First-principles data

With DFT (r2SCAN), we obtain for BaTm2O4 (space group Pnma) a ρ$_{calc}$ of 8.57 g/cm3 and a decomposition energy (negative if stable) of -4 meV per atom. Calculations on SrFe$_{6}$Sb (space group P$\bar{1}$) with DFT (r2SCAN) yield a ρ$_{calc}$ of 6.34 g/cm3, a decomposition energy (negative if stable) of 68 meV per atom, an E$_{coh}$ of 4.27 eV/atom and a Fermi-level density of states of 0.56 per eV per atom. Calculations on K$_{3}$TiMn$_{2}$Sb$_{3}$Te (space group Cm) with r2SCAN+rVV10 yield a ρ$_{calc}$ of 3.69 g/cm3, a decomposition energy (negative if stable) of 166 meV per atom and an E$_{coh}$ of 3.07 eV/atom. With r2SCAN+U, we obtain for Lu$_{2}$NiO$_{5}$ (space group P$\bar{1}$) a ρ$_{calc}$ of 8.39 g/cm3 and a decomposition energy (negative if stable) of 165 meV per atom.